Simulation summary

1. Sc substituting for one Si atom at a depth of 1.6 Å in Ni/Si-terminated NiSi(010), axes b < a < c: rev-vdW-DF2 height of Sc above the clean surface's top atoms -1.47 Å, displacement of Sc from the lattice site 0.34 Å, distance from Sc to the nearest Ni 2.42 Å, distance from Sc to the nearest Si 2.78 Å, Bader charge of Sc 1.39 e, largest displacement of a host atom 0.46 Å
2. substitutional Sc impurity at a lattice site 3.0 Å beneath the (10-10) surface of Ru: rev-vdW-DF2 height of Sc above the clean surface's top atoms -2.98 Å, displacement of Sc from the lattice site 0.02 Å, distance from Sc to the nearest Ru 2.69 Å, Bader charge of Sc 1.34 e, largest displacement of a host atom 0.08 Å